At the DFT (r2SCAN) level, Hf-site Sr (Sr$_{\mathrm{Hf}}$) in HZO in Pc (net magnetization 1 μB (q = +1), 0 μB (q = 0)) (remark: the same atoms are lower as another defect; from an extrapolated curve; such values missed their lab check) shows a structural relaxation energy of the q = +1 state from the atomic positions of the q = 0 state of 0.80 eV and a Huang–Rhys factor S for relaxation in charge state +1 from the geometry of charge state 0 of 22.
At the DD-r²SCAN level, Ga-site Ir (Ir$_{\mathrm{Ga}}$) in monoclinic gallium(III) oxide (Ga site type: 6 × O at mean 2.00 Å, spin polarization 2 μB at q = +2 and 1 μB at q = +1) (remark: such values missed their lab check) shows a structural relaxation energy of the q = +2 state from the atomic positions of the q = +1 state of 0.81 eV, a Huang–Rhys factor S for relaxation in charge state +2 from the geometry of charge state +1 of 15, an energy of the effective phonon mode at charge +2, 1D configuration coordinate for the +2/+1 transition of 47 meV, a structural relaxation energy of the q = +1 state from the atomic positions of the q = +2 state of 0.83 eV, a Huang–Rhys factor S for relaxation in charge state +1 from the geometry of charge state +2 of 15 and an energy of the effective phonon mode at charge +1, 1D configuration coordinate for the +2/+1 transition of 48 meV.
At the hybrid DFT (HSE06) level, Pd on B's site in cubic BAs in F-43m (remark: unreliable, as a larger cell changes the relaxation energy greatly) shows a reorganisation energy λ for hole capture by a centre of charge -1 of 0.15 eV and an average phonon energy for hole capture in charge state -1 of 46 meV.
At the HISS level, the Si-Mg pair (Si$_{\mathrm{N}}$–Mg$_{\mathrm{Si}}$) in β-silicon nitride (N site surrounded by 3 Si atoms averaging 1.73 Å away, m$_{tot}$(q = +2) = 1 μB, m$_{tot}$(q = +1) = 0 μB, q = +2 not in its ground-state configuration) (remark: such values missed their lab check) shows a structural relaxation energy of the q = +2 state from the atomic positions of the q = +1 state of 1.21 eV, a Huang–Rhys factor S for relaxation in charge state +2 from the geometry of charge state +1 of 19, an energy of the effective phonon mode at charge +2, 1D configuration coordinate for the +2/+1 transition of 57 meV, a structural relaxation energy of the q = +1 state from the atomic positions of the q = +2 state of 1.33 eV, a Huang–Rhys factor S for relaxation in charge state +1 from the geometry of charge state +2 of 23 and an energy of the effective phonon mode at charge +1, 1D configuration coordinate for the +2/+1 transition of 53 meV.
At the DD-r²SCAN level, an interstitial Ta atom (Ta$_{\mathrm{i}}$) in sapphire (aluminum oxide) (net magnetization 1 μB (q = +4), 0 μB (q = +3)) (remark: the same atoms are lower as another defect; a lower electronic state was found; an unsure charge correction; such values missed their lab check) shows a structural relaxation energy of the q = +4 state from the atomic positions of the q = +3 state of 1.55 eV and a structural relaxation energy of the q = +3 state from the atomic positions of the q = +4 state of 2.57 eV.
According to HISS, La-site C (C$_{\mathrm{La}}$) in hexagonal lanthana (net magnetization 1 μB (q = -2), 2 μB (q = -3), metastable geometry for q = -3) (remark: it has rearranged away from the named sites; one charge is never the lowest (negative U); the same atoms are lower as another defect; such values missed their lab check) has a structural relaxation energy of the q = -2 state from the atomic positions of the q = -3 state of 1.09 eV, a Huang–Rhys factor S for relaxation in charge state -2 from the geometry of charge state -3 of 37, an energy of the effective phonon mode at charge -2, 1D configuration coordinate for the -2/-3 transition of 24 meV and an energy of the effective phonon mode at charge -3, 1D configuration coordinate for the -2/-3 transition of 24 meV.
According to HISS, Au on Zr's site in monoclinic ZrO2 in P21/c (net spin 1 μB at charge -2 and 0 μB at charge -3, in a metastable form at charge -2) (remark: it has rearranged away from the named sites; such values missed their lab check) has a structural relaxation energy of the q = -2 state from the atomic positions of the q = -3 state of 1.89 eV and a structural relaxation energy of the q = -3 state from the atomic positions of the q = -2 state of 1.75 eV.
According to DFT (r2SCAN), the vacancy-Si pair (V$_{\mathrm{As}}$–Si$_{\mathrm{As}}$) in zinc-blende gallium arsenide (net magnetization 0 μB (q = +2), 1 μB (q = +1)) (remark: one charge is never the lowest (negative U); such values missed their lab check) has a structural relaxation energy of the q = +2 state from the atomic positions of the q = +1 state of 0.47 eV, a Huang–Rhys factor S for relaxation in charge state +2 from the geometry of charge state +1 of 38, an energy of the effective phonon mode at charge +2, 1D configuration coordinate for the +2/+1 transition of 12 meV, a structural relaxation energy of the q = +1 state from the atomic positions of the q = +2 state of 0.33 eV, a Huang–Rhys factor S for relaxation in charge state +1 from the geometry of charge state +2 of 29 and an energy of the effective phonon mode at charge +1, 1D configuration coordinate for the +2/+1 transition of 11 meV.
At the HISS level, the Sc-P pair (Sc$_{\mathrm{Ga}}$–P$_{\mathrm{N}}$) in wurtzite gallium nitride in P6$_3$mc (net magnetization 1 μB (q = +1), 0 μB (q = 0)) (remark: the pair isn't bound at some charges; such values missed their lab check) shows a structural relaxation energy of the q = +1 state from the atomic positions of the q = 0 state of 0.57 eV, a Huang–Rhys factor S for relaxation in charge state +1 from the geometry of charge state 0 of 14, an energy of the effective phonon mode at charge +1, 1D configuration coordinate for the +1/0 transition of 36 meV, a structural relaxation energy of the q = 0 state from the atomic positions of the q = +1 state of 0.68 eV, a Huang–Rhys factor S for relaxation in charge state 0 from the geometry of charge state +1 of 15 and an energy of the effective phonon mode at charge 0, 1D configuration coordinate for the +1/0 transition of 41 meV.
According to DFT (r2SCAN), a Pt substitutional (Pt$_{\mathrm{C}}$) in diamond (carbon) (net magnetization 0 μB (q = +2), 1 μB (q = +1)) (remark: such values missed their lab check) has a structural relaxation energy of the q = +2 state from the atomic positions of the q = +1 state of 0.25 eV, a Huang–Rhys factor S for relaxation in charge state +2 from the geometry of charge state +1 of 8.2, an energy of the effective phonon mode at charge +2, 1D configuration coordinate for the +2/+1 transition of 31 meV, a structural relaxation energy of the q = +1 state from the atomic positions of the q = +2 state of 0.23 eV, a Huang–Rhys factor S for relaxation in charge state +1 from the geometry of charge state +2 of 7.7 and an energy of the effective phonon mode at charge +1, 1D configuration coordinate for the +2/+1 transition of 30 meV.
According to DD-r²SCAN, the O-Zr pair (O$_{\mathrm{i}}$–Zr$_{\mathrm{Si}}$) in low quartz (silica) (net magnetization 2 μB (q = +2), 1 μB (q = +1)) (remark: it has rearranged away from the named sites; such values missed their lab check) has a structural relaxation energy of the q = +2 state from the atomic positions of the q = +1 state of 2.74 eV and a structural relaxation energy of the q = +1 state from the atomic positions of the q = +2 state of 2.15 eV.
According to DD-r²SCAN, Ge-site Mg (Mg$_{\mathrm{Ge}}$) in α-quartz germania in P3$_1$21 (net magnetization 0 μB (q = 0), 1 μB (q = -1), metastable geometry for q = 0) (remark: it has rearranged away from the named sites; a lower electronic state was found; from an extrapolated curve; such values missed their lab check) has a structural relaxation energy of the q = -1 state from the atomic positions of the q = 0 state of 5.19 eV.
At the DFT (r2SCAN) level, O-site C (C$_{\mathrm{O}}$) in rutile tin dioxide in P4$_2$/mnm (net magnetization 1 μB (q = +5), 0 μB (q = +4), metastable geometry for q = +4) (remark: it has rearranged away from the named sites; one charge is never the lowest (negative U); the same atoms are lower as another defect; an unsure charge correction; such values missed their lab check) shows a structural relaxation energy of the q = +5 state from the atomic positions of the q = +4 state of 0.87 eV, a Huang–Rhys factor S for relaxation in charge state +5 from the geometry of charge state +4 of 43, an energy of the effective phonon mode at charge +5, 1D configuration coordinate for the +5/+4 transition of 15 meV and an energy of the effective phonon mode at charge +4, 1D configuration coordinate for the +5/+4 transition of 16 meV.
According to HISS, Si-site Ag (Ag$_{\mathrm{Si}}$) in 3C-silicon carbide (net magnetization 2 μB (q = +1), 3 μB (q = 0)) (remark: such values missed their lab check) has a structural relaxation energy of the q = +1 state from the atomic positions of the q = 0 state of 0.22 eV, a Huang–Rhys factor S for relaxation in charge state +1 from the geometry of charge state 0 of 3.3, an energy of the effective phonon mode at charge +1, 1D configuration coordinate for the +1/0 transition of 53 meV, a structural relaxation energy of the q = 0 state from the atomic positions of the q = +1 state of 0.23 eV, a Huang–Rhys factor S for relaxation in charge state 0 from the geometry of charge state +1 of 3.4 and an energy of the effective phonon mode at charge 0, 1D configuration coordinate for the +1/0 transition of 55 meV.
According to DD-r²SCAN, Co on Y's site in cubic Y2O3 in Ia-3 (on the Y site with 6 O neighbours at a mean 2.28 Å, net spin 3 μB at charge +1 and 4 μB at charge 0, in a metastable form at charge +1) (remark: the same atoms are lower as another defect; such values missed their lab check) has a structural relaxation energy of the q = +1 state from the atomic positions of the q = 0 state of 0.88 eV, a Huang–Rhys factor S for relaxation in charge state +1 from the geometry of charge state 0 of 21, an energy of the effective phonon mode at charge +1, 1D configuration coordinate for the +1/0 transition of 35 meV, a structural relaxation energy of the q = 0 state from the atomic positions of the q = +1 state of 1.13 eV, a Huang–Rhys factor S for relaxation in charge state 0 from the geometry of charge state +1 of 29 and an energy of the effective phonon mode at charge 0, 1D configuration coordinate for the +1/0 transition of 34 meV.
At the DFT (r2SCAN) level, Al-site Ni (Ni$_{\mathrm{Al}}$) in rhombohedral LAO in R$\bar{3}$c (net magnetization 0 μB (q = +1), 1 μB (q = 0)) (remark: such values missed their lab check) shows a structural relaxation energy of the q = +1 state from the atomic positions of the q = 0 state of 0.93 eV, a Huang–Rhys factor S for relaxation in charge state +1 from the geometry of charge state 0 of 20, an energy of the effective phonon mode at charge +1, 1D configuration coordinate for the +1/0 transition of 38 meV, a structural relaxation energy of the q = 0 state from the atomic positions of the q = +1 state of 1.04 eV, a Huang–Rhys factor S for relaxation in charge state 0 from the geometry of charge state +1 of 22 and an energy of the effective phonon mode at charge 0, 1D configuration coordinate for the +1/0 transition of 40 meV.
According to HISS, Ti-site Cr (Cr$_{\mathrm{Ti}}$) in tetragonal STO (net magnetization 2 μB (q = 0), 3 μB (q = -1)) (remark: depends on the cell's size; may include a distortion of the host itself; such values missed their lab check) has a structural relaxation energy of the q = 0 state from the atomic positions of the q = -1 state of 1.16 eV, a Huang–Rhys factor S for relaxation in charge state 0 from the geometry of charge state -1 of 25, an energy of the effective phonon mode at charge 0, 1D configuration coordinate for the 0/-1 transition of 40 meV, a structural relaxation energy of the q = -1 state from the atomic positions of the q = 0 state of 1.34 eV, a Huang–Rhys factor S for relaxation in charge state -1 from the geometry of charge state 0 of 28 and an energy of the effective phonon mode at charge -1, 1D configuration coordinate for the 0/-1 transition of 41 meV.
At the DFT (r2SCAN) level, Si-site Bi (Bi$_{\mathrm{Si}}$) in sinoite (disilicon dinitride oxide) (net magnetization 1 μB (q = 0), 0 μB (q = -1)) (remark: such values missed their lab check) shows a structural relaxation energy of the q = 0 state from the atomic positions of the q = -1 state of 0.97 eV, a Huang–Rhys factor S for relaxation in charge state 0 from the geometry of charge state -1 of 48, an energy of the effective phonon mode at charge 0, 1D configuration coordinate for the 0/-1 transition of 16 meV, a structural relaxation energy of the q = -1 state from the atomic positions of the q = 0 state of 1.04 eV, a Huang–Rhys factor S for relaxation in charge state -1 from the geometry of charge state 0 of 39 and an energy of the effective phonon mode at charge -1, 1D configuration coordinate for the 0/-1 transition of 21 meV.
According to DFT (r2SCAN), the Te self-interstitial (Te$_{\mathrm{i}}$) in cubic cadmium telluride (net magnetization 1 μB (q = +1), 0 μB (q = 0)) (remark: such values missed their lab check) has a structural relaxation energy of the q = +1 state from the atomic positions of the q = 0 state of 0.20 eV, a Huang–Rhys factor S for relaxation in charge state +1 from the geometry of charge state 0 of 39, an energy of the effective phonon mode at charge +1, 1D configuration coordinate for the +1/0 transition of 4 meV, a structural relaxation energy of the q = 0 state from the atomic positions of the q = +1 state of 0.26 eV, a Huang–Rhys factor S for relaxation in charge state 0 from the geometry of charge state +1 of 44 and an energy of the effective phonon mode at charge 0, 1D configuration coordinate for the +1/0 transition of 5 meV.
According to DD-RSH-CAM, Ge-site Ni (Ni$_{\mathrm{Ge}}$) in zinc-blende GeSi in F$\bar{4}$3m (remark: unreliable, as a larger cell changes the relaxation energy greatly; this method missed its lab check on levels) has a relaxation energy for electron capture in charge state 0 of 0.15 eV.
At the DFT (r2SCAN) level, the vacancy-Ca pair (V$_{\mathrm{N}}$–Ca$_{\mathrm{Al}}$) in wurtzite aluminum nitride in P6$_3$mc (net magnetization 0 μB (q = 0), 1 μB (q = -1)) (remark: such values missed their lab check) shows a structural relaxation energy of the q = 0 state from the atomic positions of the q = -1 state of 0.80 eV, a Huang–Rhys factor S for relaxation in charge state 0 from the geometry of charge state -1 of 15, an energy of the effective phonon mode at charge 0, 1D configuration coordinate for the 0/-1 transition of 46 meV, a structural relaxation energy of the q = -1 state from the atomic positions of the q = 0 state of 0.78 eV, a Huang–Rhys factor S for relaxation in charge state -1 from the geometry of charge state 0 of 14 and an energy of the effective phonon mode at charge -1, 1D configuration coordinate for the 0/-1 transition of 47 meV.
According to DD-r²SCAN, P-site Sn (Sn$_{\mathrm{P}}$) in zinc-blende gallium phosphide in F$\bar{4}$3m (net magnetization 2 μB (q = +1), 1 μB (q = 0)) (remark: the spin is unsure; such values missed their lab check) has a structural relaxation energy of the q = +1 state from the atomic positions of the q = 0 state of 0.16 eV, a Huang–Rhys factor S for relaxation in charge state +1 from the geometry of charge state 0 of 8.1, an energy of the effective phonon mode at charge +1, 1D configuration coordinate for the +1/0 transition of 18 meV, a structural relaxation energy of the q = 0 state from the atomic positions of the q = +1 state of 0.22 eV, a Huang–Rhys factor S for relaxation in charge state 0 from the geometry of charge state +1 of 9.2 and an energy of the effective phonon mode at charge 0, 1D configuration coordinate for the +1/0 transition of 22 meV.
According to DFT (r2SCAN), the Zn vacancy (V$_{\mathrm{Zn}}$) in cubic zinc sulphide (net magnetization 1 μB (q = +1), 0 μB (q = 0)) (remark: the spin is unsure; one charge would lose its carrier to a band; from an extrapolated curve; such values missed their lab check) has a structural relaxation energy of the q = +1 state from the atomic positions of the q = 0 state of 0.13 eV and a Huang–Rhys factor S for relaxation in charge state +1 from the geometry of charge state 0 of 5.5.
According to hybrid DFT (HSE06), an O substitutional (O$_{\mathrm{Si}}$) in diamond cubic silicon in Fd$\bar{3}$m (net magnetization 0 μB (q = 0), 1 μB (q = -1)) (remark: it has rearranged away from the named sites; such values missed their lab check) has a structural relaxation energy of the q = 0 state from the atomic positions of the q = -1 state of 0.15 eV, a Huang–Rhys factor S for relaxation in charge state 0 from the geometry of charge state -1 of 10, an energy of the effective phonon mode at charge 0, 1D configuration coordinate for the 0/-1 transition of 14 meV, a structural relaxation energy of the q = -1 state from the atomic positions of the q = 0 state of 0.18 eV, a Huang–Rhys factor S for relaxation in charge state -1 from the geometry of charge state 0 of 11 and an energy of the effective phonon mode at charge -1, 1D configuration coordinate for the 0/-1 transition of 16 meV.